{"compound": "Ti2VC3", "space_group": "Immm", "system": "(010) surface", "method": "r²SCAN", "surface energy per unit area [J/m²]": 1.53}
{"compound": "Ag2CdSnTe4", "space_group": "I-4", "system": "temperature: 300, bands: hse06, carriers: holes, doping: 19", "method": "r2SCAN's bands fitted to HSE06's (with spin-orbit coupling)", "Eg of the adopted band structure in HSE06 with spin-orbit interaction [eV]": 0.54}
{"compound": "technetium", "space_group": "Pm-3n", "method": "r²SCAN", "net magnetization [μB per atom]": 0.00}
{"compound": "corundum-type Mg4Ta2O9", "method": "r²SCAN", "lattice thermal conductivity along the most conductive direction at 300 K (BTE, r2SCAN) [W/m-K]": 8.43}
{"compound": "Li6MgU2O7N2", "space_group": "C2/m", "method": "r²SCAN", "bulk modulus B0 [GPa]": 104}
{"compound": "FeRhO2(OH)2", "space_group": "R3m", "method": "r2SCAN+rVV10", "formation energy [eV atom⁻¹]": -1.20}
{"compound": "V4CN2", "space_group": "Cmmm", "method": "r²SCAN", "crystallographic density Dx [g/cm³]": 6.04, "signed distance to the hull of all other phases (positive above) [meV atom⁻¹]": 70, "cohesive energy [eV atom⁻¹]": 6.09, "D(EF) [per eV per atom]": 0.58}
{"compound": "Bi2MnO4", "space_group": "P4/ncc", "method": "r2SCAN+U", "shear modulus of elasticity [GPa]": 15, "Young modulus [GPa]": 39}